{"compound": "isolated slab with 6 metal-atom layers built from bulk P21/c ZrO2 in the (001) orientation", "system": "2×1 cell, bare, doped with 1 Al for Zr and 1 F for O per 54 Å² cell, dopants in the second cation layer", "method": "LDA on r2SCAN+rVV10 geometries", "remark": "not checked against measurements", "E_sol per Al (corundum + HF → monoclinic ZrO2 + H2O) [eV per Al]": -0.225, "Δ(E_vac,near − E_vac,far) on doping (faces near to and far from the dopants) [eV]": -0.04}
{"compound": "2×1-reconstructed Si(001) with rebonded SB steps, otherwise H-terminated", "system": "reaction CH3* + H* → CH4(g) (recombinative desorption) at the two atoms of the upper terrace's last dimer (Si-CH3 and Si-H), 4.73 nm² cell", "method": "transition-state theory on RPBE//r2SCAN+rVV10", "remark": "r2SCAN+rVV10 missed its lab check on barriers; a bare dimer is flat rather than buckled in some state", "lg(k/s⁻¹) at 400 °C": -6.5, "lg(k/s⁻¹) at 600 °C": -1.9, "lg(k/s⁻¹) at 800 °C": 0.9, "lg(k/s⁻¹) at 1000 °C": 2.9}
{"compound": "trigonal Ni2Al3", "space_group": "P-3m1", "system": "F at a vacancy of Ni near Ni on Al's site, replacing one 1a Al atom", "method": "RPBE", "remark": "not checked against measurements", "formation energy relative to that of off-center F on Al's site, at the 1a Al site [eV]": -0.74}
{"compound": "single Co adatom at a close-packed step of Rh(100)", "method": "DFT (PBEsol)", "adatom energy at the step bottom relative to the terrace [eV]": -0.375}
{"compound": "pristine AlN(10-10)", "system": "Cl atom (bonded to 2 Al of the surface) of the adsorbed product of the step TiCl4 → TiCl3* + Cl*, coverage 1.08 per nm²", "method": "r2SCAN+rVV10", "remark": "the product may have lower forms", "smallest r(Cl–Al) to a substrate atom [Å]": 2.33, "d_max(Cl–Al_surf) [Å]": 2.49, "z coordinate relative to the highest non-hydrogen atom of the slab without adsorbate [Å]": 1.9}
{"compound": "sapphire (aluminium oxide)", "system": "C_Al-Zn_Al pair, charge +2, spin 1, about C1 symmetry, nucleus: O with 2 Al at 1.86 to 1.90 Å and 1 Zn at 1.96 Å, with the most spin", "method": "HSE06 hybrid DFT", "isotropic hyperfine parameter a for ¹⁷O [MHz]": -26.5, "anisotropic ¹⁷O hyperfine coupling constant b (A∥ = a + 2b) [MHz]": -60.2, "CQ(¹⁷O) [MHz]": -12.9, "ηQ": 0.03, "spin density integrated over the atom's Voronoi cell [electrons]": 0.787, "PAW-sphere s spin population of the atom [electrons]": 0.012}
{"compound": "β-Si3N4(0001) with 6.0 NH2 and 6.0 NH per nm²", "system": "reaction N-H* + Sb(NMe2)3 → N-Sb(NMe2)2* + HNMe2 (first ligand exchange), 1.50 nm² cell", "method": "RPBE//r2SCAN+rVV10", "remark": "r2SCAN+rVV10 missed its lab check on barriers", "forward reaction barrier from the adsorbed state [eV]": 1.00, "transition-state energy relative to the separated reactants [eV]": 1.58, "barrier for the back reaction of the adsorbed products [eV]": 0.23}
{"compound": "gaseous CH2I", "system": "name: iodomethyl radical", "method": "binary-encounter-Bethe (BEB) theory on G0W0 levels//ωB97X-D3(BJ)", "remark": "this method missed its lab check", "maximum total electron-impact ionization cross section [Å²]": 8.40}